zinc-blende HgSe in F-43m, cubic (+3% biaxial strain in the (001) plane) was studied in PBEsol, where its minimum optical phonon frequency ω_min at the Γ point (imaginary modes negative) equals 112.1 cm^-1.

Within PBE, a sheet of WSSe (+1.2% biaxial strain in its plane) is found to have a minimum optical phonon frequency ω_min at the Γ point (imaginary modes negative) of 195.9 cm^-1.